DFT results

perovskite-type SrTiO$_3$ in which barium replaces 4 of the strontium atoms in 8 formula units, one quasi-random cell, (001) film at +2% biaxial strain, space group Ama2, pseudocubic axes a ≤ b | PBEsol (remark: not checked against measurements; for one orientation of the dopants) | lattice parameter a 4.020 Å | b-axis lattice constant 4.020 Å | unit-cell dimension c 3.876 Å | V$_{cell}$/Z 62.64 Å3 | average bond angle at the anions bridging octahedra 171.2 deg
layered hexagonal (held flat) AlN with Y on 16.7% of the cation sites, clamped to the wurtzite phase's (0001) plane at 0% biaxial strain, one quasi-random Al40Y8N48 cell | LDA (remark: not checked against measurements) | lattice parameter a 3.206 Å | cell length c 4.576 Å
anatase TiO2 with 4 Te for Ti in 8 formula units, one quasi-random cell, stress-free, space group P1, the ideal anatase cell's axes a ≤ b | PBEsol (remark: not checked against measurements; the anatase cell is partly reconstructed; functionals give different forms of the anatase cell) | lattice parameter a 3.636 Å | b-axis lattice constant 3.945 Å | unit-cell dimension c 11.572 Å | V$_{cell}$/Z 41.04 Å3 | largest departure of a unit-cell angle from 90° 7.5 deg
bcc Mg | RPBE (remark: the lattice has imaginary phonons at 295 K in one or more functionals) | lattice parameter a 3.617 Å
(Ca, Zr)-codoped w-AlN with Ca on 8.33% and Zr on 8.33% of cation sites, (0001) film at +2% biaxial strain, one quasi-random Al40Ca4Zr4N48 cell | r2SCAN (remark: not checked against measurements) | lattice parameter a 3.275 Å | cell length c 4.973 Å
anatase TiO2 with 2 Y for Ti and 2 Cl for O in 8 formula units, lowest arrangement found, stress-free, space group P-1, the ideal anatase cell's axes a ≤ b | LDA (remark: not checked against measurements; functionals give different forms of the anatase cell) | lattice parameter a 3.812 Å | b-axis lattice constant 3.886 Å | unit-cell dimension c 10.536 Å | V$_{cell}$/Z 38.56 Å3 | largest departure of a unit-cell angle from 90° 6.4 deg
rutile TiO2 with 1 Lu for Ti and 1 F for O in 8 formula units, lowest arrangement found, stress-free, space group Imm2, the ideal rutile cell's axes a ≤ b | r2SCAN+rVV10 (remark: not checked against measurements) | lattice parameter a 4.636 Å | b-axis lattice constant 4.636 Å | unit-cell dimension c 3.017 Å | V$_{cell}$/Z 32.41 Å3 | largest departure of a unit-cell angle from 90° 1.7 deg
RuAl2 (I4/mmm) | PBEsol | lattice parameter a 3.122 Å | cell length c 8.419 Å